Simulation summary

PBE+D3 gives the (111) face of face-centered cubic copper (8.4 Å thin film) a density of states within about 0.2 eV of the Fermi level of 0.333 states/eV per atom.
GGA-PBEsol gives the (100) face of orthorhombic TaMo (Cmmm, #65) (9.7 Å thin film) a density of states within about 0.2 eV of the Fermi level of 1.283 states/eV per atom.
GGA-PBE gives the (100) face of orthorhombic TaNbCN (Imm2, #44) (4.5 Å thin film) a density of states within about 0.2 eV of the Fermi level of 0.750 states/eV per atom.
LDA (VWN)+SOC predicts that a sheet of YCl (R-3m) (3 layers) has a density of states within about 0.2 eV of the Fermi level of 1.735 states/eV per atom.
r²SCAN predicts that the (010) face of monoclinic CSi4 (C2/m, #12) (5.2 Å thin film) has a density of states within about 0.2 eV of the Fermi level of 0.287 states/eV per atom.
r²SCAN+D3(BJ) gives TiOCl (Pmmn) a density of states within about 0.2 eV of the Fermi level of 0.519 states/eV per atom.
GGA-PBEsol predicts that a (100) surface slab of tantalum trialuminide (TaAl3) (ca. 8 Å thick, outermost aluminum exchanged for gallium) has a density of states within about 0.2 eV of the Fermi level of 0.578 states/eV per atom.
PW91 gives the (0001) face of hcp technetium (P6_3/mmc, #194) (8.8 Å thin film) a density of states within about 0.2 eV of the Fermi level of 0.728 states/eV per atom.
RPBE predicts that the (11-20) face of trigonal CSi3 (P3m1, #156) (5.1 Å thin film) has a density of states within about 0.2 eV of the Fermi level of 0.484 states/eV per atom.
GGA-PBE gives the (100) face of monoclinic Ti2Mo3 (C2/m, #12) (12.7 Å thin film) a density of states within about 0.2 eV of the Fermi level of 1.153 states/eV per atom.
r²SCAN gives the (001) face of body-centered tetragonal indium (20.2 Å thin film) (remark: doubtful) a density of states within about 0.2 eV of the Fermi level of 0.399 states/eV per atom.
GGA-PBE gives the (10-10) face of hexagonal hafnium mononitride (HfN) (P6_3/mmc, #194) (5.5 Å thin film) a density of states within about 0.2 eV of the Fermi level of 0.305 states/eV per atom.
GGA-PBEsol predicts that the (010) face of orthorhombic LiAg3Pd2H4 (Amm2, #38) (4.6 Å thin film) has a density of states within about 0.2 eV of the Fermi level of 0.131 states/eV per atom.
GGA-PBEsol gives the (11-20) face of hexagonal ScIn3C3 (P-6m2, #187) (5.7 Å thin film) a density of states within about 0.2 eV of the Fermi level of 0.319 states/eV per atom.
r²SCAN predicts that the (0001) surface of Fe2PtNi9 (P-3m1) (18.6 Å film) has a density of states within about 0.2 eV of the Fermi level of 0.701 states/eV per atom, a spin polarisation near the Fermi level of -60.66 % and a largest spin moment on one atom of 3.344 μB.
optB88-vdW gives an ultrathin sheet of monoclinic HfTaSe4 (C2/m, #12) (layer number N = 1) a density of states within about 0.2 eV of the Fermi level of 0.375 states/eV per atom.
GGA-PBE predicts that the (010) surface of NaHfGa8 (C2/m) (6.7 Å film) has a density of states within about 0.2 eV of the Fermi level of 0.466 states/eV per atom.
GGA-PBEsol predicts that the (010) face of orthorhombic ScNbSiGe (Pmc2_1, #26) (5.2 Å thin film) has a density of states within about 0.2 eV of the Fermi level of 0.926 states/eV per atom.
GGA-PBEsol predicts that LuNi2B2C (I4/mmm) has a density of states within about 0.2 eV of the Fermi level of 0.485 states/eV per atom.
GGA-PBEsol gives the (110) face of CsCl-type MgAu (11.5 Å thin film) a density of states within about 0.2 eV of the Fermi level of 0.332 states/eV per atom.
DFT-LDA gives the (001) surface of HfTiN2 (Pmmn) (5.3 Å film) a density of states within about 0.2 eV of the Fermi level of 0.385 states/eV per atom.
GGA-PBE predicts that the (11-20) surface of Ag2CuIn (P3m1) (6.0 Å film) (remark: doubtful) has a density of states within about 0.2 eV of the Fermi level of 0.404 states/eV per atom.
RPBE predicts that tetragonal ZrTiS2 (P4mm, #99) has a density of states within about 0.2 eV of the Fermi level of 0.768 states/eV per atom and a mean Fermi velocity of 4.184 10⁵ m/s.
GGA-PBE gives monoclinic Si2CGe (Cm, #8) a density of states within about 0.2 eV of the Fermi level of 0.131 states/eV per atom.